{"compound": "La3Hg13", "space_group": "Amm2", "method": "r2SCAN", "formation energy per atom [eV per atom]": -0.37}
{"compound": "rhombohedral SrTeO3 (strontium tellurite)", "space_group": "R-3", "method": "r2SCAN", "formation energy per atom [eV per atom]": -2.08}
{"compound": "pyrite-type MgSe2", "method": "r2SCAN+rVV10", "formation energy per atom [eV per atom]": -1.00}
{"compound": "CaB4O7", "space_group": "Pmn21", "method": "HSE06", "formation energy per atom [eV per atom]": -2.70, "experimental value": "CaB4O7 (P21/c): formation enthalpy -798.8 kcal/mol (single crystal, 298 K)"}
{"compound": "Ti4C3Bi", "space_group": "R-3m", "method": "r2SCAN", "formation energy per atom [eV per atom]": -0.78}
{"compound": "tetragonal Ca2Ga2SiO6(OH)2", "space_group": "I-42m", "method": "r2SCAN+rVV10", "formation energy per atom [eV per atom]": -2.52}
{"compound": "orthorhombic BaCu(AsO4)F", "space_group": "P2_12_12_1", "method": "r2SCAN+U", "formation energy per atom [eV per atom]": -2.16}
{"compound": "cubic PtAg3", "space_group": "Pm-3m", "method": "r2SCAN", "formation energy per atom [eV per atom]": -0.02}
{"compound": "trirutile Cr2TeO6", "method": "r2SCAN+U", "formation energy per atom [eV per atom]": -1.91}
{"compound": "orthorhombic La3P2S", "space_group": "Immm", "method": "r2SCAN+rVV10", "formation energy per atom [eV per atom]": -2.10}
{"compound": "orthorhombic Sc2TiO5", "space_group": "Pnma", "method": "HSE06", "formation energy per atom [eV per atom]": -3.50}
{"compound": "GaSb (gallium antimonide)", "method": "r2SCAN", "formation energy per atom [eV per atom]": -0.23, "experimental value": "formation enthalpy -43.9 kJ/mol (298 K)"}
{"compound": "rhombohedral ZnIn4P4S", "space_group": "R3m", "method": "r2SCAN+rVV10", "formation energy per atom [eV per atom]": -0.44}
{"compound": "orthorhombic Pm6CdIn5", "space_group": "Immm", "method": "r2SCAN", "formation energy per atom [eV per atom]": -0.60}
{"compound": "Sr5Ti5O13", "space_group": "P4/m", "method": "r2SCAN", "formation energy per atom [eV per atom]": -3.24}
{"compound": "trigonal FeAl2Se4", "space_group": "P-3m1", "method": "r2SCAN+rVV10", "formation energy per atom [eV per atom]": -0.77}
{"compound": "monoclinic AgMgGaTe3", "space_group": "Cm", "method": "r2SCAN+rVV10", "formation energy per atom [eV per atom]": -0.51}
{"compound": "MgHgZn2S4", "space_group": "I-42m", "method": "r2SCAN+rVV10", "formation energy per atom [eV per atom]": -0.94}
{"compound": "AuTlSb", "space_group": "Pna21", "method": "r2SCAN", "formation energy per atom [eV per atom]": -0.12}
{"compound": "Mn3Co4Ge", "space_group": "I4/mmm", "method": "r2SCAN", "formation energy per atom [eV per atom]": -0.09}
{"compound": "tetragonal AgCuHgGeTe4", "space_group": "I-4", "method": "r2SCAN", "formation energy per atom [eV per atom]": -0.14}
{"compound": "AlSiCN", "space_group": "Pmn21", "method": "optB86b-vdW", "formation energy per atom [eV per atom]": -0.87}
{"compound": "scheelite-type silver pertechnetate", "method": "HSE06", "formation energy per atom [eV per atom]": -1.04}
{"compound": "Be2Si2Bi3P", "space_group": "C2", "method": "r2SCAN+rVV10", "formation energy per atom [eV per atom]": 0.16}
{"compound": "triclinic Na3BiO(OH)4·2H2O", "space_group": "P-1", "method": "r2SCAN+rVV10", "formation energy per atom [eV per atom]": -1.33}
{"compound": "tetragonal Sr2Pd7ZnP3", "space_group": "I-4m2", "method": "r2SCAN", "formation energy per atom [eV per atom]": -0.81}
{"compound": "tetragonal Ag3CuIn4Te8", "space_group": "P-4", "method": "r2SCAN+rVV10", "formation energy per atom [eV per atom]": -0.32}
{"compound": "tetragonal Na2Gd2Ti3O10", "space_group": "I4/mmm", "method": "r2SCAN+U", "formation energy per atom [eV per atom]": -3.22}
{"compound": "Ni7Cu", "space_group": "Fm-3m", "method": "r2SCAN", "formation energy per atom [eV per atom]": 0.03}
{"compound": "orthorhombic Zr2Cr4Si5", "space_group": "Ibam", "method": "r2SCAN", "formation energy per atom [eV per atom]": -0.48}
{"compound": "rhombohedral TbCuO2", "space_group": "R-3m", "method": "r2SCAN", "formation energy per atom [eV per atom]": -2.59}
{"compound": "trigonal ordered Mg0.5Zn0.5Te0.5S0.5", "space_group": "P3m1", "method": "r2SCAN+rVV10", "formation energy per atom [eV per atom]": -1.04}